Simulation summary

HSE06+D3(BJ)//r2SCAN+rVV10 run on Ag_6 cluster on the clean wurtzite ZnO(101̄0) surface, lowest form found, unreacted with the surface (remark: the same calculation in r2SCAN+rVV10 missed its lab check) finished: binding energy per atom relative to isolated adatoms (positive = bound) = 0.91 eV, binding energy per atom relative to free atoms (positive = bound) = 2.04 eV, E_4 + E_2 − E_N (adsorbed clusters, N the total number of atoms) = 0.49 eV
DFT-PBEsol run on 4-atom Ir cluster on the Cu(111) surface, lowest form found, unreacted with the surface (remark: the same calculation in r2SCAN+rVV10 missed its lab check; a larger cell may hold a lower, longer shape) finished: binding energy per atom relative to isolated adatoms (positive = bound) = 1.49 eV, E_detach (one atom to an isolated adatom) = 2.49 eV, per-atom energy with the bulk metal as zero = 1.99 eV, binding energy per atom relative to free atoms (positive = bound) = 6.39 eV, E_2 + E_2 − E_N (adsorbed clusters, N the total number of atoms) = 2.88 eV
RPBE run on 6-atom Al cluster on the Rh(111) surface, lowest form found, unreacted with the surface (remark: the same calculation in r2SCAN+rVV10 missed its lab check; a larger cell may hold a lower, longer shape) finished: binding energy per atom relative to isolated adatoms (positive = bound) = 0.22 eV, E_detach (one atom to an isolated adatom) = 0.42 eV, per-atom energy with the bulk metal as zero = -1.02 eV, binding energy per atom relative to free atoms (positive = bound) = 4.18 eV, E_4 + E_2 − E_N (adsorbed clusters, N the total number of atoms) = 0.64 eV, E_3 + E_3 − E_N (adsorbed clusters, N the total number of atoms) = 0.39 eV
DFT-PBEsol run on a 3-atom Au cluster on bare AlN(10-10), lowest form found, unreacted with the surface (remark: the same calculation in r2SCAN+rVV10 missed its lab check) finished: binding energy per atom relative to isolated adatoms (positive = bound) = 0.68 eV, E_detach (one atom to an isolated adatom) = 0.55 eV, per-atom energy with the bulk metal as zero = 0.76 eV, binding energy per atom relative to free atoms (positive = bound) = 2.97 eV
r2SCAN+rVV10 run on 6-atom Ru cluster on the W(110) surface, lowest form found, unreacted with the surface (remark: this method missed its lab check) finished: binding energy per atom relative to isolated adatoms (positive = bound) = 0.03 eV, E_detach (one atom to an isolated adatom) = -0.02 eV, per-atom energy with the bulk metal as zero = 0.03 eV, binding energy per atom relative to free atoms (positive = bound) = 6.64 eV, E_4 + E_2 − E_N (adsorbed clusters, N the total number of atoms) = 0.14 eV, E_3 + E_3 − E_N (adsorbed clusters, N the total number of atoms) = 0.06 eV
r2SCAN+rVV10 run on Ni6 cluster adsorbed on clean TiN(100), lowest form found, unreacted with the surface (remark: this method missed its lab check) finished: binding energy per atom relative to isolated adatoms (positive = bound) = 1.04 eV, E_detach (one atom to an isolated adatom) = 1.07 eV, per-atom energy with the bulk metal as zero = 1.15 eV, binding energy per atom relative to free atoms (positive = bound) = 3.70 eV, E_4 + E_2 − E_N (adsorbed clusters, N the total number of atoms) = 1.49 eV, E_3 + E_3 − E_N (adsorbed clusters, N the total number of atoms) = 1.98 eV
rev-vdW-DF2 run on Ir_2 cluster on H-terminated Si₀.₅Ge₀.₅(100)-(2×1) (one H per dimer atom), lowest form found, including any reaction with the surface (remark: the same calculation in r2SCAN+rVV10 missed its lab check; it reacts with the surface, and a lower structure may well be missing) finished: binding energy per atom relative to isolated adatoms (positive = bound) = 0.89 eV, per-atom energy with the bulk metal as zero = 1.02 eV, binding energy per atom relative to free atoms (positive = bound) = 6.69 eV
r2SCAN+rVV10 run on a 6-atom Rh cluster on Si(111), with one CH3 on each top Si atom, lowest form found, unreacted with the surface (remark: this method missed its lab check; may include a change of the surface itself; an atom lies within the surface; includes the cost of raising sunken adatoms to the surface; rests on an intact structure that is metastable against reacting with the surface) finished: binding energy per atom relative to isolated adatoms (positive = bound) = -1.49 eV, E_detach (one atom to an isolated adatom) = -1.01 eV